Simulation summary

formula	symmetry	system	functional	remark	surface energy [J/m²]
SrGa5(11-20)	No. 191	6.8 Å film	optB88-vdW	doubtful: it includes the strain energy of another functional's geometry	0.64
MnFe2B(110)	No. 82	11.8 Å film	hybrid DFT (HSE06)	doubtful: it includes the strain energy of another functional's geometry	1.60
HfTi3Bi2P2(11-20)	No. 156	9.2 Å film	BEEF-vdW	doubtful: it includes the strain energy of another functional's geometry	1.43
CoPt(100)	No. 129	10.7 Å film	HSE12s	doubtful: it includes the strain energy of another functional's geometry	0.77